DFT results

ωB97X-D3(BJ) predicts that the gas-phase proton-transfer reaction ZrH3Cl + H2 → ZrH4 + HCl has a r_Zr–H (new bond in product 1) of 1.85 Å, a Mayer bond order (MBO) of the newly formed Zr–H bond in the first product of 0.96, a q_Zr (Hirshfeld, product 1) of 0.73 e, a new H–Cl bond length in the second product of 1.28 Å and a MBO of the newly formed H–Cl bond in product 2 of 0.99.